Computed values

| crystal | symmetry | system | method | calculated energy gap [eV] | experiment |
|---|---|---|---|---|---|
| BeTe | P42/mnm | +1% axial strain in the [110] direction | r²SCAN | 2.3 | unstrained BeTe (F-43m): band gap = 2.8 eV (indirect) |